formula & symmetry & system & theory & result & measured \\
\hline
chalcopyrite copper gallium telluride & - & - & hybrid DFT (HSE06) & calculated density 5.832 g/cm³; average nearest-neighbour interatomic distance 2.607 Å; a 6.064 Å; c 12.03 Å; mean nearest-neighbour (NN) distance of tellurium for a coordination number of 4 2.619 Å & density = 5.99 g/cm³ (chalcopyrite), a = 6.013, c = 11.93 Å (chalcopyrite, 298 K) \\
TaRu2Cu & Fm-3m & - & DFT (r2SCAN) & calculated density 13.10 g/cm³; average nearest-neighbour interatomic distance 2.640 Å; a 6.096 Å; average of the 8 shortest interatomic distances from the Cu site 2.640 Å & - \\
Be3Mg2CdSe6 & C2 & - & DFT (r2SCAN) & calculated density 4.203 g/cm³; average nearest-neighbour interatomic distance 2.357 Å; a 12.80 Å; cell parameter along the b axis 5.489 Å; c 7.977 Å; cell angle beta (conventional cell) 111.1 ° & - \\
zinc-blende GaSb & F-43m & -1% biaxial strain in the (001) plane & DFT (r2SCAN) & calculated density 5.582 g/cm³; average nearest-neighbour interatomic distance 2.645 Å; shortest Ga–neighbor distance in the first coordination shell 2.645 Å; longest Ga–neighbour distance in the first coordination sphere 2.645 Å; (001) out-of-plane strain 0.847 % & unstrained GaSb (zincblende, F-43m): density = 5.62 g/cm³ \\
ZnSc2HfO6 & R-3 & - & DFT (r2SCAN) & calculated density 5.878 g/cm³; average nearest-neighbour interatomic distance 2.064 Å; a 5.417 Å; c 14.34 Å; average of the 6 shortest interatomic distances from the Zn site 2.131 Å & - \\
BaCoNiAs2 & I-4m2 & - & DFT (r2SCAN) & calculated density 6.747 g/cm³; average nearest-neighbour interatomic distance 2.554 Å; a 3.998 Å; c 12.47 Å; average of the 4 shortest interatomic distances from the As site 2.342 Å & - \\
SrCd2O3 & Immm & - & DFT (r2SCAN) & calculated density 6.680 g/cm³; average nearest-neighbour interatomic distance 2.285 Å; a 3.397 Å; cell parameter along the b axis 4.573 Å; c 11.53 Å; average of the 5 shortest interatomic distances from the Cd site 2.267 Å & - \\
Ti4S5Te3 & P3m1 & - & rVV10 & calculated density 4.429 g/cm³; average nearest-neighbour interatomic distance 2.565 Å; a 3.564 Å; c 25.04 Å; average of the 6 shortest interatomic distances from the Ti site 2.583 Å & - \\
RbLiS & P-6m2 & - & DFT-PBEsol & calculated density 2.810 g/cm³; average nearest-neighbour interatomic distance 2.753 Å; a 4.191 Å; c 4.835 Å; average of the 3 shortest interatomic distances from the S site 2.420 Å & - \\
NaLiBe2P2 & P-3m1 & - & DFT-PBEsol & calculated density 2.010 g/cm³; average nearest-neighbour interatomic distance 2.358 Å; a 3.642 Å; c 7.905 Å; average of the 3 shortest interatomic distances from the P site 2.104 Å & - \\
BeHg2S3 & Imm2 & - & DFT (r2SCAN) & calculated density 6.550 g/cm³; average nearest-neighbour interatomic distance 2.260 Å; a 3.842 Å; cell parameter along the b axis 11.73 Å; c 5.700 Å; average of the 4 shortest interatomic distances from the Be site 2.153 Å & - \\
Na4Ag2BrCl5 & Cmmm & - & DFT (r2SCAN) & calculated density 3.489 g/cm³; average nearest-neighbour interatomic distance 2.793 Å; a 5.620 Å; cell parameter along the b axis 17.03 Å; c 5.617 Å; mean nearest-neighbour (NN) distance of chlorine for a coordination number of 6 2.814 Å & - \\
MgCd3Se3S & R3m & - & DFT (r2SCAN) & calculated density 4.801 g/cm³; average nearest-neighbour interatomic distance 2.545 Å; a 8.515 Å; c 10.42 Å; mean nearest-neighbour (NN) distance of sulfur for a coordination number of 4 2.542 Å; mean nearest-neighbour (NN) distance of selenium for a coordination number of 4 2.629 Å & - \\
La2CuC & Immm & - & DFT-PBEsol & calculated density 6.054 g/cm³; average nearest-neighbour interatomic distance 2.218 Å; a 3.640 Å; cell parameter along the b axis 3.815 Å; c 13.96 Å; average of the 2 shortest interatomic distances from the Cu site 1.908 Å & - \\
Pb2OFBr & Cmme & - & hybrid DFT (HSE06) & calculated density 7.821 g/cm³; average nearest-neighbour interatomic distance 2.561 Å; a 5.836 Å; cell parameter along the b axis 13.11 Å; c 5.875 Å; mean nearest-neighbour (NN) distance of bromine for a coordination number of 20 3.801 Å & - \\
Ti3WPt2 & P4/mmm & - & DFT (r2SCAN) & calculated density 12.65 g/cm³; average nearest-neighbour interatomic distance 2.708 Å; a 3.227 Å; c 9.040 Å; average of the 14 shortest interatomic distances from the Pt site 2.918 Å & - \\
Ag3Zn5 & Cmmm & - & DFT (r2SCAN) & calculated density 8.875 g/cm³; average nearest-neighbour interatomic distance 2.706 Å; a 7.417 Å; cell parameter along the b axis 8.021 Å; c 4.092 Å; d_avg (Ag site to first-shell neighbours) 2.825 Å & - \\
Cs2Na2SeTe & P4mm & - & DFT (r2SCAN) & calculated density 3.864 g/cm³; average nearest-neighbour interatomic distance 3.274 Å; a 5.152 Å; c 8.394 Å; d_avg (Cs site to first-shell neighbours) 3.976 Å & - \\
CuAlGe & F-43m & - & DFT-PBEsol & calculated density 5.466 g/cm³; average nearest-neighbour interatomic distance 2.525 Å; a 5.831 Å; average of the 4 shortest interatomic distances from the Cu site 2.525 Å & - \\
LaScIn2O6 & R-3 & - & DFT (r2SCAN) & calculated density 5.586 g/cm³; average nearest-neighbour interatomic distance 2.151 Å; a 5.529 Å; c 17.16 Å; average of the 6 shortest interatomic distances from the Sc site 2.141 Å & - \\
CaCl2 (calcium chloride) & Fm-3m & - & DFT-PBEsol & calculated density 2.536 g/cm³; average nearest-neighbour interatomic distance 2.868 Å; a 6.624 Å; mean nearest-neighbour (NN) distance of calcium for a coordination number of 8 2.868 Å & CaCl2 (hydrophilite, Pnnm): density = 2.175 g/cm³ (X-ray) \\
Ge2SSeTe2 & P3m1 & - & rVV10 & calculated density 5.381 g/cm³; average nearest-neighbour interatomic distance 2.746 Å; a 3.606 Å; c 14.02 Å; average of the 6 shortest interatomic distances from the Ge site 2.859 Å & - \\
RbMg4Sb3 & R-3m & - & DFT (r2SCAN) & calculated density 3.609 g/cm³; average nearest-neighbour interatomic distance 2.916 Å; a 4.739 Å; c 38.88 Å; average of the 6 shortest interatomic distances from the Rb site 3.748 Å & - \\
ZrPd2Mg & Fm-3m & - & DFT (r2SCAN) & calculated density 7.874 g/cm³; average nearest-neighbour interatomic distance 2.823 Å; a 6.519 Å; average of the 8 shortest interatomic distances from the Mg site 2.823 Å & - \\